Calculated properties

| Crystal | Space group | System | Theory | Remark | Result | experiment |
|---|---|---|---|---|---|---|
| BeGeAsP | No. 6 | - | DFT (r2SCAN) | doubtful: it includes the strain energy of another functional's geometry | energy of mixing from BeGeAs2 and BeGeP2 in the R3m structure 7.526 meV/atom | - |
| In2Ga2AlP5 | Cm | - | r²SCAN+D4 | - | computed smallest direct gap 1.837 eV | - |
| beta-Ga2Se3 | Cc | (010) surface, 5.8 Å film | SevenNet-0 (machine-learned potential) | - | surface energy 0.23 J/m² | - |
| TiHf2N3 | No. 10 | C-on-N substitution (site 4 of 4), substituted fraction x = 1/12 | MACE-MPA-0 (machine-learned potential) | - | substitution energy 1.37 eV | - |
| ZrHf2SeS5 | - | ultrathin sheet | PET-MAD-S 1.6 (machine-learned potential) | doubtful: the cell and its end members may not have kept one structure | energy of mixing from Hf3SeS5 and Zr3SeS5 as such sheets -0.704 meV/atom | - |
| wurtzite AlP | P63mc | (11-20) surface, 13.5 Å film | HSE06@PBE | - | electron affinity 3.71 eV | - |
| rhombohedral V2O3 | - | - | DFT (PBEsol) | - | density of states within about 0.4 eV of the Fermi level 0.510 states/eV per atom; spin polarisation near the Fermi level 23.62 %; largest spin moment on one atom 0.803 μB | ordered moment = 1.2 μB (for V) |
| (11-20)-oriented AlB3N4 surface | No. 156 | 4.1 Å slab | DFT (PBE) | - | electron affinity 3.53 eV | - |